Simulation summary

| Formula | Theory | Remark | Thermodynamic energy threshold E_thr at 0 K [eV] |
|---|---|---|---|
| the gas-phase dissociative ionization e⁻ + TeH(OSiMe3) → Te(OSiMe3) + H⁺ + 2 e⁻ | B2GP-PLYP-D3(BJ)//ωB97X-D3(BJ) | not checked against measurements | 16.07 |